In4AsPBi2 (I-4), -0.75% biaxial strain in the (001) plane by r2SCAN → energy relative to the unstrained cell 0.721 meV/atom, mean in-plane stress, positive in tension -0.481 GPa
tetragonal CuInSiS4 (I-4, #82), -1% biaxial strain in the (001) plane by vdW-DF-cx → energy relative to the unstrained cell 0.529 meV/atom, mean in-plane stress, positive in tension -0.407 GPa
tetragonal Ag2TeI4 (I4/m, #87), +1.6% biaxial strain in the (100) plane by r2SCAN → energy relative to the unstrained cell 1.651 meV/atom, mean in-plane stress, positive in tension 0.424 GPa
Y4Se3SCl4 (Fmm2), +2.25% shear strain between [100] and [001] by PET-MAD-S 1.6+D3(BJ) (machine-learned potential) → energy relative to the unstrained cell 0.297 meV/atom, shear stress 0.155 GPa
trigonal YScAlN3 (P3m1, #156), +1.6% uniaxial strain along [1-100] by LAK → energy relative to the unstrained cell 2.280 meV/atom, uniaxial stress, positive in tension 3.781 GPa
monoclinic Rb2CsKAg4S4 (C2/m, #12), +1% biaxial strain in the (100) plane by r2SCAN → energy relative to the unstrained cell 1.754 meV/atom, mean in-plane stress, positive in tension 1.009 GPa
Ca3PBr3 (Pm-3m), -0.5% uniaxial strain along [001] by r2SCAN → energy relative to the unstrained cell 0.207 meV/atom, uniaxial stress, positive in tension -0.465 GPa
hexagonal CsY2TlSe4 (P-6m2, #187), +1% uniaxial strain along [0001] by optB88-vdW → energy relative to the unstrained cell 0.561 meV/atom, uniaxial stress, positive in tension 0.609 GPa
cubic ordered Sc0.75In0.25N (Pm-3m, #221), -3% uniaxial strain along [111], other dimensions held by PBEsol → energy relative to the unstrained cell 13.55 meV/atom, uniaxial stress, positive in tension -12.56 GPa
rhombohedral Sb2Se2Te (R3m, #160), -1% uniaxial strain along [0001] by r2SCAN+D3(BJ) → energy relative to the unstrained cell 0.290 meV/atom, uniaxial stress, positive in tension -0.324 GPa
monoclinic lithium peroxide (C2/m, #12), -3.6% uniaxial strain along [010], other dimensions held by SCAN → energy relative to the unstrained cell 5.673 meV/atom, uniaxial stress, positive in tension -5.087 GPa
monoclinic Mg2Sn2Se3Te (Cm, #8), -2% biaxial strain in the (100) plane by PET-OMat-S (machine-learned potential) → energy relative to the unstrained cell 3.976 meV/atom, mean in-plane stress, positive in tension -1.204 GPa
stannite-type Cu2HgGeS4, -1% biaxial strain in the (110) plane by PBEsol → energy relative to the unstrained cell 1.683 meV/atom, mean in-plane stress, positive in tension -1.394 GPa
Zn2SSe (P-4m2), +1.6% biaxial strain in the (001) plane by PET-OMAD-S (machine-learned potential) → energy relative to the unstrained cell 2.675 meV/atom, mean in-plane stress, positive in tension 1.267 GPa
TeSe2 (R-3m), +1% biaxial strain in the (0001) plane by rev-vdW-DF2 → energy relative to the unstrained cell 1.348 meV/atom, mean in-plane stress, positive in tension 0.792 GPa
monoclinic Y4Te3S4 (C2/m, #12), +2.4% shear strain between [100] and [010] by PBEsol → energy relative to the unstrained cell 1.242 meV/atom, shear stress 0.621 GPa
GaAlS2Se (Cm), -0.5% biaxial strain in the (100) plane by LDA → energy relative to the unstrained cell 0.343 meV/atom, mean in-plane stress, positive in tension -0.515 GPa
rhombohedral LuScB2O6 (R-3, #148), -1% uniaxial strain along [0001] by PBEsol → energy relative to the unstrained cell 0.434 meV/atom, uniaxial stress, positive in tension -1.315 GPa
full-Heusler Co2FeAl, -2.4% uniaxial strain along [001] by EAM (force field) → energy relative to the unstrained cell 2.332 meV/atom, uniaxial stress, positive in tension -2.545 GPa
InGaAlN3 (P3m1), -1% biaxial strain in the (11-20) plane by r2SCAN → energy relative to the unstrained cell 3.142 meV/atom, mean in-plane stress, positive in tension -3.787 GPa
rhombohedral GaAlAsSb (R3m, #160), -1% biaxial strain in the (0001) plane by PET-OMat-S (machine-learned potential) → energy relative to the unstrained cell 2.022 meV/atom, mean in-plane stress, positive in tension -1.191 GPa
rhombohedral Ba2LaTaO6 (R-3, #148), +2.4% uniaxial strain along [1-100], other dimensions held by PBEsol (remark: doubtful: a reported test of magnetic order or of stability may not show what is said of it) → energy relative to the unstrained cell 5.383 meV/atom
monoclinic Ca6S5Se (C2/m, #12), -3% uniaxial strain along [100] by PBEsol → energy relative to the unstrained cell 5.906 meV/atom, uniaxial stress, positive in tension -2.736 GPa
rhombohedral Ga3Al2N4P (R3m, #160), -0.5% biaxial strain in the (10-10) plane by PET-OMAD-S (machine-learned potential) → energy relative to the unstrained cell 0.543 meV/atom, mean in-plane stress, positive in tension -1.441 GPa
Sn4GeTe5 (I4), +1.12% shear strain between [100] and [001] by r2SCAN → energy relative to the unstrained cell -1.452 meV/atom, shear stress -0.249 GPa
trigonal ordered Sn0.25Si0.25Ge0.5 (P3m1, #156), +4.5% uniaxial strain along [1-100] by PET-OMat-S (machine-learned potential) → energy relative to the unstrained cell 13.67 meV/atom, uniaxial stress, positive in tension 3.786 GPa
VFe4AlSi2 (R-3m), -0.75% biaxial strain in the (10-10) plane by r2SCAN → energy relative to the unstrained cell 2.122 meV/atom, mean in-plane stress, positive in tension -4.306 GPa
InAlSb2 (P3m1), -2.25% biaxial strain in the (0001) plane, other dimensions held by PET-OMat-S (machine-learned potential) → energy relative to the unstrained cell 11.45 meV/atom, mean in-plane stress, positive in tension -2.568 GPa
4H-tin disulfide (P6_3mc, #186), -1% biaxial strain in the (0001) plane by LDA → energy relative to the unstrained cell 2.053 meV/atom, mean in-plane stress, positive in tension -1.534 GPa
tetragonal Hg2GeTe4 (I-4, #82), +2.25% shear strain between [001] and [100] by MACE-MPA-0+D3(BJ) (machine-learned potential) → energy relative to the unstrained cell 0.929 meV/atom, shear stress 0.410 GPa
monoclinic Ga3AlPN3 (Pm, #6), -0.8% uniaxial strain along [100] by r2SCAN → energy relative to the unstrained cell 0.776 meV/atom, uniaxial stress, positive in tension -2.374 GPa
monoclinic BaSiP2O8 (C2/m, #12), -3% uniaxial strain along [010] by PET-OMAD-S+D3(BJ) (machine-learned potential) → energy relative to the unstrained cell 8.851 meV/atom, uniaxial stress, positive in tension -7.710 GPa